| Crystal | Space group | Case | Method | Result | experimental value |
|---|---|---|---|---|---|
| Sr3V5O12 | Ia-3d | - | r²SCAN+U | density ρ 4.57 g/cm³; decomposition energy (negative if stable) 32 meV atom⁻¹ | - |
| Cu5GaO3S | Pc | - | r²SCAN+rVV10 | net spin moment 0.00 μ_B/atom | - |
| Au1 Mn1 P1 Ti1 | P4/mmm | - | r²SCAN+rVV10 | formation enthalpy -0.49 eV/atom | - |
| BiRuO5 | P-1 | - | r²SCAN+rVV10 | net spin moment 0.00 μ_B/atom | - |
| Fe1 Ru1 | R3̄m | - | r²SCAN | shear modulus G 100 GPa; tensile modulus 261 GPa | - |
| Ca2Si | Fm-3m | - | r²SCAN | computed volume deformation potential aV of the bandgap 1.14 eV; bandgap shift per unit pressure -29.1 meV per GPa; computed dE_g^dir/d ln V 1.38 eV | - |
| Rh2VIn | Fm-3m | (111) surface | r²SCAN | electron work function 3.72 eV | - |
| Cr3 H2 Hf3 Si3 | Pmmn | - | r²SCAN | shear modulus G 90 GPa; tensile modulus 223 GPa | - |
| Al3 Be14 Mn2 | P6̄m2 | - | r²SCAN | formation enthalpy -0.11 eV/atom | - |
| Se2 Zr1 | R3̄m | - | r²SCAN+rVV10 | density ρ 5.23 g/cm³; cohesive energy per atom 5.35 eV/atom | Se2 Zr1 (P-3m1): density = 5.47 g/cm³, cohesive energy = 5.09 eV per atom (heats of formation) |
| Lu1 Nb1 O3 | R3̄ | - | r²SCAN | density ρ 7.71 g/cm³; decomposition energy (negative if stable) 116 meV atom⁻¹; cohesive energy per atom 6.99 eV/atom | - |
| Cr1 Cu1 Li1 O4 Zn1 | P2/m | - | r²SCAN+U | density ρ 5.55 g/cm³; decomposition energy (negative if stable) 69 meV atom⁻¹ | - |